Simulation summary

[PBE+D3(BJ)] InGaSe₂ [R3m], nanosheet, 2-layer stack: cleavage energy E_cl = 0.31 J/m2